At the r2SCAN+rVV10 level, Rb6SnBr8 (space group R-3) shows an electron DOS effective mass of 6.0 mₑ, an effective density of states at the conduction band edge at 300 K of 3.7e+20 cm⁻³, an energy difference between the first and second conduction bands of 0.06 eV, a hole mass of 13 mₑ, an effective hole mass for density of states calculations of 7.0 mₑ and a N$_{v}$ at 300 K of 4.6e+20 cm⁻³.
At the r2SCAN+U level, ZnMnRuO$_{6}$ (space group P4$_{2}$nm) shows an electron DOS effective mass of 7.1 mₑ, an effective density of states at the conduction band edge at 300 K of 4.7e+20 cm⁻³, an energy offset of the next same-spin conduction band of 0.00 eV, a hole mass of 3.9 mₑ, an effective hole mass for density of states calculations of 7.2 mₑ and a N$_{v}$ at 300 K of 4.9e+20 cm⁻³.
At the r2SCAN+U level, MnSO4 (space group Cmcm) shows an electron DOS effective mass of 0.54 mₑ, an effective density of states at the conduction band edge at 300 K of 1e+19 cm⁻³, an energy offset of the next same-spin conduction band of 0.24 eV, a hole mass of 5.3 mₑ, an effective hole mass for density of states calculations of 14 mₑ and a N$_{v}$ at 300 K of 1.4e+21 cm⁻³.
At the r2SCAN+rVV10 level, Na$_{7}$Al$_{2}$Sb$_{5}$ (space group P2$_{1}$/m) shows an electron DOS effective mass of 0.85 mₑ, an effective density of states at the conduction band edge at 300 K of 2e+19 cm⁻³, an energy difference between the first and second conduction bands of 0.54 eV, a hole mass of 0.81 mₑ, an effective hole mass for density of states calculations of 1.4 mₑ and a N$_{v}$ at 300 K of 4e+19 cm⁻³.
According to r2SCAN+rVV10, C19H15NOS2 (space group P21) has an electron DOS effective mass of 3.6 mₑ, an effective density of states at the conduction band edge at 300 K of 1.7e+20 cm⁻³, an energy difference between the first and second conduction bands of 0.11 eV, a hole mass of 13 mₑ, an effective hole mass for density of states calculations of 8.9 mₑ and a N$_{v}$ at 300 K of 6.7e+20 cm⁻³.
According to r²SCAN, Ag3RuO4 (space group P-1) has an electron DOS effective mass of 2.7 mₑ, an effective density of states at the conduction band edge at 300 K of 1.1e+20 cm⁻³, an energy offset of the next same-spin conduction band of 0.00 eV, a hole mass of 27 mₑ, an effective hole mass for density of states calculations of 7.6 mₑ and a N$_{v}$ at 300 K of 5.2e+20 cm⁻³.
At the r2SCAN+rVV10 level, AlNbCl$_{8}$ (space group Cmcm) shows an electron DOS effective mass of 8.6 mₑ, an effective density of states at the conduction band edge at 300 K of 6.3e+20 cm⁻³, an energy difference between the first and second conduction bands of 0.00 eV, a hole mass of 4.5 mₑ, an effective hole mass for density of states calculations of 5.9 mₑ and a N$_{v}$ at 300 K of 3.6e+20 cm⁻³.
At the r2SCAN+U level, Mg$_{2}$MnSnO$_{6}$ (space group R3) shows an electron DOS effective mass of 4.3 mₑ, an effective density of states at the conduction band edge at 300 K of 2.3e+20 cm⁻³, an energy offset of the next same-spin conduction band of 0.48 eV, an energy of the opposite-spin conduction band minimum above the CBM of 0.91 eV, a hole mass of 8.4 mₑ and an effective hole mass for density of states calculations of 16 mₑ.